Q: What does PET-MAD-S 1.6 (machine-learned potential) give for the tantalum rhenium silicide TaReSi (Ima2, No. 46) (+1% biaxial strain parallel to (100))?
A: The energy relative to the unstrained structure is 2.586 meV/atom and the mean in-plane normal stress in the tension-positive convention is 2.737 GPa.

Task: estimate the Stillinger-Weber (force field) result for Cd6S3Se2Te (Cm, No. 8) (+1.6% [010] uniaxial strain).
Answer: energy relative to the unstrained structure 1.683 meV/atom and uniaxial stress (+ tensile, − compressive) 1.246 GPa

Q: What does PET-OMat-S (machine-learned potential) give for PtSi5C5Sn (P3m1, No. 156) (+1.6% [1-100] uniaxial strain)?
A: The energy relative to the unstrained structure is 2.779 meV/atom and the uniaxial stress (+ tensile, − compressive) is 4.444 GPa.

Q: What does PBE give for SiGe5N8 (Pm, No. 6) (+0.8% biaxial strain parallel to (001))?
A: The energy relative to the unstrained structure is 1.481 meV/atom and the mean in-plane normal stress in the tension-positive convention is 2.734 GPa.

Q: What does TPSS give for 4H-germanium (+2.4% biaxial strain parallel to (0001)) (remark: doubtful)?
A: The energy relative to the unstrained structure is 11.65 meV/atom.

Task: estimate the PBE result for the potassium platinum nickel hydride K4PtNiH4 (P4/mmm, No. 123) (ε = -3% along [110], all other strain components zero).
Answer: energy relative to the unstrained structure 2.312 meV/atom and uniaxial stress (+ tensile, − compressive) -1.260 GPa

Q: What does PET-OMAD-S (machine-learned potential) give for PtNi3Al4 (R3) (+0.5% uniaxial strain along [0001])?
A: The energy relative to the unstrained structure is 0.164 meV/atom and the uniaxial stress (+ tensile, − compressive) is 0.857 GPa.

Task: estimate the MACE-MPA-0 (machine-learned potential) result for intermetallic ScHf2Nb (Pmm2, No. 25) (-1.5% biaxial strain parallel to (001)).
Answer: energy relative to the unstrained structure 4.905 meV/atom and mean in-plane normal stress in the tension-positive convention -2.423 GPa

Task: estimate the CHGNet 0.3.0 (machine-learned potential) result for the magnesium cadmium zinc oxide MgCdZnO3 (P3m1, No. 156) (-1.5% [1-100] uniaxial strain).
Answer: energy relative to the unstrained structure 0.566 meV/atom and uniaxial stress (+ tensile, − compressive) -1.534 GPa

Task: estimate the CHGNet 0.3.0 (machine-learned potential) result for intermetallic Li2RhPtGa4 (R-3m, No. 166) (-1% biaxial strain parallel to (0001)).
Answer: energy relative to the unstrained structure 0.576 meV/atom and mean in-plane normal stress in the tension-positive convention -0.600 GPa

Task: estimate the MACE-MPA-0 (machine-learned potential) result for the scandium indium nitride Sc6InN7 (R-3m, No. 166) (+1.5% biaxial strain parallel to (0001)).
Answer: energy relative to the unstrained structure 7.319 meV/atom and mean in-plane normal stress in the tension-positive convention 6.501 GPa

Q: What does AM05 give for Mg2TiO4 (magnesium orthotitanate) (P4_122, No. 91) (-4.5% biaxial strain parallel to (001))?
A: The energy relative to the unstrained structure is 30.45 meV/atom and the mean in-plane normal stress in the tension-positive convention is -10.38 GPa.